Computed values

monoclinic Ga2O3, Al replacing Ga next to Al replacing Ga (AlGa–AlGa), charge 0, on the Ga site with 6 O at 1.94 to 2.08 Å, atom: O with 2 Ga at 1.87 to 2.09 Å and 2 Al at 1.95 to 2.01 Å, 2.0 Å from the defect
functional: r2SCAN ΔSCF
remark: such values missed their lab check
O 1s BE shift referenced to the same crystallographic site in the pristine host: 0.09 eV
O 1s core-level shift with respect to the site-averaged pristine bulk value: 0.19 eV
O 1s initial-state CLS vs. the equivalent site in defect-free bulk: -0.21 eV
final-state relaxation contribution to the O 1s BE shift from the perfect-lattice value at the same site: 0.30 eV

In-Ga-Zn oxide (amorphous, 1:4:1 metal atomic ratio), O atom (bonded to 2 In and 2 Ga; 2.76 Å from the defect) at an O vacancy holding one H (charge +1; as H on metal; the missing O was bonded to 1 In and 3 Ga; nearest metals Ga at 1.9 Å, Ga at 2.1 Å, Ga at 2.5 Å, In at 2.5 Å and Ga at 3.2 Å)
functional: r²SCAN
remark: such values missed their lab check; a learned potential made the glass
¹⁷O QCC (C_Q): 3.51 MHz
asymmetry ηQ of the quadrupole coupling tensor: 0.83

monoclinic HfO2 in P21/c, Ca on Hf's site next to Sn on Hf's site, charge -1, spin 1/2, about C1 symmetry, nucleus: Ca with 7 O at 2.19 to 2.44 Å, part of the defect, 2.44 Å from the atom with the most spin
functional: DD-PBE0 on HSE06 geometries
remark: this charge is never the stable one; the isotropic part lacks core polarization
⁴³Ca Fermi-contact hyperfine constant: -6.10 MHz
anisotropic ⁴³Ca hyperfine constant b (A∥ = a + 2b): -1.51 MHz

amorphous ternary oxide containing gallium and zinc in a mole ratio of 5 to 1, O atom (bonded to 3 Ga; 3.92 Å from the defect) at an O vacancy (charge +2; the missing O was bonded to 4 Ga; nearest metals Ga at 2.0 Å, Ga at 2.1 Å, Ga at 2.3 Å, Ga at 2.4 Å and Ga at 3.6 Å)
functional: LAK on r2SCAN geometries
remark: such values missed their lab check; a learned potential made the glass
¹⁷O QCC (C_Q): 5.08 MHz

NH adsorbed on a (10-15) ruthenium surface already carrying 8.9 NH per square nanometer, simulation cell of 1.35 nm² in the surface plane
functional: rev-vdW-DF2
remark: the layer rearranges into a higher form than its reference, and a lower one may exist
q_ads (Bader): -0.70 e
ΔΦ_ads: -0.09 eV
ω_max of the adsorbate (harmonic): 3331 cm^-1

methylated silica glass (SiCOH) with equal numbers of methyl groups and Si atoms (simulation cell Si22C22O33H66), one NO molecule, energetically preferred site in one glass model, centered 1.07 Å from the nearest atom of the unperturbed network, closest approach O–H at 2.72 Å
functional: rev-vdW-DF2 on r2SCAN+rVV10 geometries
remark: not checked against measurements; the glass is a bond-switching model; the search can miss sites where the gas takes an electron or reacts
solution energy E_sol (gas-phase reference, negative = bound): -0.20 eV

Al7BN8 in Cm, K on B's site, an ordered alloy
functional: HSE06
remark: a charge may not be stable; a further charge may be stable
upper limit of the stable charge-state range: 4 e

gaseous ZnClBr, name: bromochlorozinc
functional: G0W0@ωB97X-D3(BJ)//ωB97X-D3(BJ)
remark: not checked against measurements
ionisation energy of occupied level 8, counted from the highest, degenerate levels grouped: 25.1 eV

amorphous ternary oxide containing gallium and zinc in a mole ratio of 1 to 2, Ga atom (neighbours O at 1.83, 1.85, 1.87 and 1.92 Å; nearest metal Ga at 3.13 Å; 2.21 Å from the defect) at interstitial H (charge +1; as a hydroxyl; nearest metals Ga at 2.2 Å, Ga at 2.4 Å, Zn at 2.5 Å, Zn at 2.7 Å and Zn at 2.9 Å)
functional: HSE06 ΔSCF on r2SCAN geometries
remark: not checked against measurements; a learned potential made the glass; without the cell's charged background, about 0.2 eV higher per unit of positive charge
Ga 2p chemical shift in binding energy, referenced to the average of all Ga sites in the defect-free film: 0.42 eV

a-Na2Si2O5, reaction Si-O + HF → Si-F + H-O of one molecule with one Si-O bond, attack at the Si of one SiO4 unit, 1.61 Å bond taken as typical, leaving O shared by 2 Si with a bridging angle of 162°
functional: rev-vdW-DF2 on r2SCAN+rVV10 geometries
remark: the same calculation in r2SCAN+rVV10 missed its lab check on reaction energies; a learned potential made the glass; other bonds change too; the search is unsure in glasses with a metal
reaction energy ΔE referenced to the isolated molecule and the bare glass, negative if favorable: 0.00 eV

bare alpha-Al2O3 (0001), F atom (bonded to C) of intact adsorbed CH2F2, coverage = 0.73/nm2
functional: r2SCAN+rVV10
bond distance R(F–C): 1.33 Å
vertical distance above the highest heavy atom of the adsorbate-free surface: 3.8 Å

gas-phase reaction CpRu(CO)2(C2H5) + CH3CH2OH → Ru(CH3CH2O)(C2H5)(CO)2 + C5H6
functional: r2SCAN-D4//ωB97X-D3(BJ)
remark: the same calculation in ωB97M-V missed its lab check on activation energies; the saddle lies below the separated products
enthalpy barrier at 298 K with respect to the free reactants on the singlet potential energy surface: 87.8 kJ mol⁻¹

Ge, Au on a lattice site (AuGe), at the measured lattice, charge 0, spin 1/2, about Cs symmetry, nucleus: Ge with 4 Ge at 2.43 to 2.46 Å, 4.73 Å from the atom with the most spin, mean of 2 alike
functional: r2SCAN on HSE06 geometries
remark: sensitive to the k-mesh; rough, as it's sensitive to the k-mesh; the isotropic part lacks core polarization
⁷³Ge isotropic HF parameter a: -6.57 MHz
uniaxial part (A∥ − A_iso)/2 of the Ge-73 hyperfine tensor: -1.14 MHz

the reaction Al(CH3CH(CH2)CH3)3Cl* → Al(CH3CH(CH2)CH3)3* + Cl* on Al/Cu-terminated θ-CuAl2(101)
functional: harmonic transition-state theory on RPBE//rev-vdW-DF2
log10 k_fwd (s⁻¹) at 200 °C: 7.0
log10 k_fwd (s⁻¹) at 300 °C: 8.1
log10 k_fwd (s⁻¹) at 400 °C: 8.8
lg(k_rev/s⁻¹) at 300 °C, site-normalised, unit coverages: 7.5

Cl-terminated Si0.5Ge0.5(100)-(2×1) (one Cl per dimer atom), F atom (bonded to Ge of the surface) of reacted NF3 (split into FN (on Ge and Si), F (on Si) and F (on Ge)), coverage = 0.82/nm2
functional: PBEsol ΔSCF on r2SCAN+rVV10 geometries
remark: not checked against measurements; one random arrangement of the alloy; other products may be lower
ΔBE(F 1s) vs. F bonded to N in NF3(g): -4.86 eV

O at a regular As–As bond near the interface of Al2O3 on In0.5Ga0.5As(001) with an As-terminated surface, distance from interface 1 1.2 Å, within In0.5Ga0.5As, upper (001) face ending in As and adjoining Al2O3
functional: HSE06
remark: one site in one model; the passivant doesn't stay bonded at the defect
net spin moment, q = -1: 1 μB
shortest bond distance from the O atom, to a neighbouring Al, charge state -1: 1.697 Å
IAO-based partial atomic charge on O at total charge -1: -0.94 e
largest Hirshfeld atomic magnetic moment, on As, in charge state -1: 0.52 μB

CoCl2(10-14) plus one CoCl2 unit, reaction Co(OCH3)* + Cl* → CoCl(OCH3)(g) at the added Co atom (originally bonded to 4 Cl), lateral cell area of 1.49 nm²
functional: rev-vdW-DF2//r2SCAN+rVV10
remark: not checked against measurements; its electronic state is in doubt
desorption energy (E_des) of the etch product: 1.55 eV

ferroelectric orthorhombic (Pca2_1) Hf0.5Zr0.5O2 (001) film sandwiched between short-circuited NiO2-terminated LaNiO3(001) electrodes, 8 cation planes thick, ordered alloy, cubic perovskite LaNiO3 strained to fit the film, abrupt single-domain model, polarization counted from cubic fluorite
functional: self-consistent HSE06 on r2SCAN+rVV10 geometries
remark: the same calculation in HSE06 missed its lab check; the electrode is strained by up to 6.2%; an electrode reconstructed; a band edge is near the Fermi level in r2SCAN+rVV10, so carriers may spill into the film; a hybrid is unreliable in the metal
n-type Schottky barrier with polarisation pointing away from the interface: 5.15 eV
electron barrier height for polarization directed toward the interface: 4.89 eV
hole barrier height for polarization directed away from the interface: 0.61 eV
EF − EV at the interface that the polarisation points towards: 0.88 eV

uncovered W(110) substrate, one impact of a neutral 25 eV Ne atom, normally incident on a substrate at 0 K, aimed 0.1 Å off the outermost tungsten atom, along a line 0.10 Å from top-layer tungsten and 1.48 Å from tungsten 2.1 Å beneath the top
functional: r2SCAN molecular dynamics
remark: one trajectory, not a mean
kinetic energy of all atoms neither sputtered nor reflected at the end of the run (153 fs): 3.42 eV
change in potential energy ΔU at the end of the trajectory, t = 153 fs: 4.32 eV
final energy loss to the surrounding solid through damping after 153 fs: 0.08 eV

In-Ga-Zn oxide (amorphous, 4:1:1 metal atomic ratio), O atom (neighbours In at 2.15 Å (which has 6 O), In at 2.18 Å (6 O), Zn at 2.20 Å (5 O), In at 2.24 Å (6 O)), melt-quench model no. 6, without defects, 1 eV smearing, energy calibration from the experimental ZnO peak position
functional: r2SCAN with half a core hole
remark: not checked against measurements; a learned potential made the glass
O K-edge absorption cross section at the 1st of 2 peaks: 1.40 Mb
X-ray absorption cross-section σ at the 2nd of 2 O K-edge peaks: 1.03 Mb

F-43m phase of AlSb with Ge-for-Al substitution at 6.25% of the Al positions (doping level 1.1×10²¹ cm⁻³), periodically arranged neutral impurities, cell dimensions from r2SCAN+rVV10 for the undoped crystal, no spin-orbit interaction
functional: HSE06 on r2SCAN geometries
remark: not checked against measurements; its carriers are neither clearly free nor bound
calculated average position of the spin-minority impurity-derived gap band with respect to the valence band top: 1.46 eV
calculated E_min − EV for the minority-spin impurity band in the band gap: 1.01 eV
calculated top of the minority-spin in-gap impurity band relative to the VBM: 1.58 eV
occupied fraction of the minority-spin impurity band in the gap: 24 %
weight of the minority-spin in-gap impurity states on the Ge site: 20 %
total projected weight on Ge's neighbors of the in-gap impurity states in the minority spin channel: 45 %

hydroxylated anatase TiO2(001) slab with 4.7 terminally bound OH per nm² of surface, O atom (in C6H18N3O3Ti; bonded to H and O; donating an H bond to O) of the adsorbed product of the step O-Ti(NMe2)3* + O3 → O-Ti(NMe2)2(NMeCH2-OOOH)* (earlier: Ti(NMe2)4 binds at O-H and loses NMe2 as HNMe2), coverage = 0.78/nm2
functional: r2SCAN on r2SCAN+rVV10 geometries
remark: the real surface's full reconstruction is left out; the product may have lower forms; less sure, as electrons probably drifted into a level that the hole pulls down
final-state partial charge on O from Bader analysis, including the charge of the core hole: -0.42 e
Bader electrons gained by the adsorbate upon core-hole creation (overestimates the charge transfer): 0.12

amorphous InGaZnO4 quenched at 3 K/ps, Zn atom (with a share of the trapped electrons; neighbours O at 2.01, 2.07 and 2.07 Å; nearest metal Ga at 2.40 Å; 1.41 Å from the defect) at an O vacancy with one H 3.6 Å away (charge -1; as H on metal; the missing O was bonded to 2 In and 1 Zn; the metals nearest to the vacant site are Zn at 1.4 Å, Ga at 1.5 Å, In at 2.4 Å, Zn at 2.9 Å and Zn at 3.5 Å)
functional: HSE06 on r2SCAN geometries
remark: such values missed their lab check; a learned potential made the glass; metals trap two of the electrons, and in HSE06 such forms are almost never as stable as charge +1
zinc-67 quadrupolar coupling C_Q: -26.3 MHz
asymmetry ηQ of the quadrupole coupling tensor: 0.48

Ta-site Re in amorphous Ta50N32O18, averaged over sites
functional: RPBE on r2SCAN geometries
remark: not checked against measurements; a learned potential made the glass; sites were chosen for an easy hop of the host's atom
hopping barrier to a neighbouring vacant Ta site: 1.97 eV

amorphous In-Ga oxide (In:Ga = 1:1), O atom (of a hydroxyl; neighbours Ga at 1.91 Å (which has 5 O), Ga at 1.99 Å (5 O); H at 0.989 Å; 0.99 Å from the defect) at interstitial H (charge -1; as a hydroxyl; nearest metals In at 2.4 Å, Ga at 2.4 Å, Ga at 2.5 Å, Ga at 2.8 Å and Ga at 3.1 Å)
functional: r²SCAN
remark: such values missed their lab check; a learned potential made the glass; it may ionize in a larger cell; metals trap two of the electrons, and in HSE06 such forms are almost never as stable as charge +1
¹⁷O QCC (C_Q): -6.25 MHz
asymmetry ηQ of the quadrupole coupling tensor: 0.26

bare (111) facet of bixbyite-structured Sc2O3, reaction Sc* + NbCl5(g) → [1 Nb in Sc's place, with 2 Cl adsorbed]* + ScCl3(g) at a top Sc atom (originally bonded to 5 O), lateral cell area of 1.67 nm²
functional: RPBE//r2SCAN+rVV10
remark: not checked against measurements
conversion reaction energy: -2.64 eV

BN in F-43m, No. 216, Mg replacing B next to a missing N atom (MgB–VN), most favourable atomic arrangement for each defect charge
functional: r²SCAN
remark: not checked against measurements
algebraically smallest eigenvalue of Pij, the elastic dipole tensor, in the +1 charge state with EF at the valence-band edge (positive if the crystal expands): 11.2 eV
median eigenvalue of Pij for q = +1 and EF = Ev (positive = lattice expansion): 22.6 eV
maximum eigenvalue of the elastic dipole tensor Pij for q = +1 and EF = E_VBM (positive = expansive): 22.6 eV

fluorinated rutile SnO2(110) slab with 9.3 surface F per nm², reaction Sn* + 4 F* + Htfac(g) → Sn vacancy + SnF3(tfac)(g) + HF(g) (tfac = trifluoroacetylacetonate) at a top Sn atom (originally bonded to 5 O and 1 F), lateral cell area of 1.29 nm²
functional: r2SCAN+rVV10
remark: this method missed its lab check on which materials etch; sensitive to the slab's thickness
overall energy of reaction per atom etched: 5.62 eV

NbP in I41md, free-standing 1.84 nm thick (100) film, 11 atomic layers
functional: PBEsol on rescaled r2SCAN geometries
remark: not checked against measurements
energy per atom relative to the bulk crystal at 0 K: 0.315 eV per atom
excess energy per unit nominal surface area at 0 K: 2.94 J m-2

reaction SiH2I2* → SiH2I* + I* on Ni-terminated δ-Ni2Si(100) (axes b < a < c) precovered with 2.9 PF3 per nm², simulation cell of 1.05 nm² in the surface plane
functional: optB88-vdW//rev-vdW-DF2
remark: the same calculation in rev-vdW-DF2 missed its lab check on clean surfaces' barriers; the layer rearranges into a higher form than its reference, and a lower one may exist; a pose with a barely broken bond is lower; an adsorbate has partly split; an adsorbed state may be short-lived; it may split as it lands
forward activation barrier from the adsorbed reactant: 0.28 eV

gaseous LaCl2(OSiMe3), name: dichloro(trimethylsiloxo)lanthanum
functional: binary-encounter-Bethe (BEB) theory on G0W0 levels//ωB97X-D3(BJ)
remark: not checked against measurements
rate coefficient for ionization by electron impact (Maxwell–Boltzmann distribution, k_BT_e = 2 eV): 6.3e-16 m³/s
rate coefficient for ionization by electron impact (Maxwell–Boltzmann distribution, k_BT_e = 3 eV): 5.6e-15 m³/s
rate coefficient for ionization by electron impact (Maxwell–Boltzmann distribution, k_BT_e = 5 eV): 3.8e-14 m³/s
rate coefficient for ionization by electron impact (Maxwell–Boltzmann distribution, k_BT_e = 10 eV): 2e-13 m³/s

Si dangling bond back-bonded to two Si and one O near the HfSiO4/Si(001) interface, 0.6 Å into the Si from interface 2, the lower (001) face of Si against HfSiO4, total charge 0, reaction: Si-Cl + H2O → Si-OH + HCl
functional: HSE06
remark: one path at one site in one model; the molecule starts bonded to another atom; more than one step, with one saddle converged; not checked against measurements
activation energy of the forward reaction: 1.59 eV